DFT results

Within HSE12s, the WTi₂VC₄(112̄0) surface (space group #160) (7.5 Å thick layer) (remark: doubtful: it includes the strain energy of another functional's geometry) is found to have a surface energy of 3.38 J/m2. Within r²SCAN+SOC, the AuAl(0001) surface (space group #193) (7.1 Å thick layer) is found to have a surface energy of 1.07 J/m2. Within r2SCAN meta-GGA, the Hf₃Sb(100) surface (space group #82) (11.1 Å thick layer) is found to have a surface energy of 1.74 J/m2. the GaTaO₄(100) surface (space group #109) (9.8 Å thick layer) was studied in HSE06 hybrid DFT, where its surface energy equals 1.06 J/m2. the CoNiCu(100) surface (space group #129) (4.9 Å thick layer) was studied in HSE06 hybrid DFT (remark: doubtful: it includes the strain energy of another functional's geometry), where its surface energy equals 1.71 J/m2. the Nb₃C₂(0001) surface (space group #167) (15.0 Å thick layer) was studied in DFT-LDA (remark: doubtful: it includes the strain energy of another functional's geometry), where its surface energy equals 3.55 J/m2. Within r2SCAN meta-GGA, the Rh₂Sn(001) surface (space group #62) (16.0 Å thick layer) is found to have a surface energy of 1.65 J/m2. the FePt₃(0001) surface (space group #194) (8.9 Å thick layer) was studied in HSE06 hybrid DFT (remark: doubtful: it includes the strain energy of another functional's geometry), where its surface energy equals 1.78 J/m2. Within r²SCAN+SOC, the Pt₃Ge₂Si₂(001) surface (space group #12) (10.0 Å thick layer) (remark: doubtful: it includes the strain energy of another functional's geometry) is found to have a surface energy of 1.24 J/m2. Within N12-SX, the ordered HgS₀.₅Te₀.₅(110) surface (space group #122) (8.8 Å thick layer) (remark: doubtful: it includes the strain energy of another functional's geometry) is found to have a surface energy of 0.08 J/m2. the Ge₉C(010) surface (space group #8) (3.9 Å thick layer) was studied in HSE03 (remark: doubtful: it includes the strain energy of another functional's geometry), where its surface energy equals 0.79 J/m2. Within PET-OMAD-S (machine-learned potential), the InGa₂Al₂Sb₅(010) surface (space group #8) (4.4 Å thick layer) is found to have a surface energy of 0.47 J/m2.